Simulation summary

Formula  Symmetry  Theory  ΔE_f [eV per atom]  expt.
MgZn2-type Tc₂Th  -  r²SCAN  -0.13  -
Ti₂BC  No. 12  r²SCAN  -0.94  -
Al₂Fe₂Ca  No. 139  r²SCAN  0.08  -
half-Heusler SnPtMg  -  r²SCAN  -0.73  -
GaSeCl  No. 29  HSE06+D3  -0.99  -
RePt2  P63/mmc  r²SCAN  -0.06  -
dolomite CaMg(CO3)2  R-3  r²SCAN  -2.33  formation enthalpy -2.411 eV/atom (298.15 K)
AlGa  No. 139  r²SCAN  0.05  -
CaB2O4  C2  r²SCAN  -2.90  CaB2O4 (Pbcn): formation enthalpy -2031 kJ/mol (298 K)
Sn₂CuLi₂  No. 141  r²SCAN  -0.32  -
Ti₂SeS  No. 187  r²SCAN  -1.46  -
AlGa₂InSb₄  No. 31  r²SCAN+rVV10  -0.19  -
HgZrHf₂B₄  No. 187  r²SCAN  -0.83  -
AlLi₃Cl₆  No. 146  HSE  -1.83  -
Cd₂RbCsF₆  No. 123  r²SCAN+rVV10  -2.76  -
MoNaO₃  No. 62  r²SCAN  -2.19  -
LiBH₄  No. 216  r²SCAN+rVV10  -0.31  LiBH4 (Pnma): formation enthalpy -190.8 kJ/mol, or -0.3296 eV/atom (298 K)
BiBaRa  No. 44  r²SCAN+rVV10  -0.93  -
Pb2CdTeO6  R-3  HSE  -1.07  -
YSc2Te3  P63/mmc  r²SCAN  -1.34  -
LaBaTlCl₆  No. 174  r²SCAN+rVV10  -2.58  -
MnLiS₂  No. 58  r²SCAN  -1.17  -
TcIrB4  P21/m  r²SCAN+rVV10  -0.31  -
RbLiMoO4  P3  r²SCAN+U  -2.17  -